Simulation summary

crystal & symmetry & case & functional & density of states within about 0.4 eV of the Fermi level [states/eV per atom] \\
\hline
Cu$_{3}$Pt & C2/m & V$_{\mathrm{Cu}}^{×}$ (site 2 of 3), 32-site supercell & r2SCAN & 0.327 \\
Si$_{4}$Y$_{3}$Zn$_{2}$ & C2/m & - & vdW-DF & 0.307 \\